Calculated properties

| Compound | Case | Functional | Remark | r_min(Ti–Al) measured from the solute [Å] | q_Bader of the Ti solute [e] | Voronoi cell volume of the Ti solute [Å^3] |
|---|---|---|---|---|---|---|
| Ti located at the Σ5 (001) twist grain boundary of fcc Al | site of lowest segregation energy, one solute atom per 0.80 nm² | DFT-r2SCAN | may depend on the cell's size | 2.75 | 0.90 | 15.4 |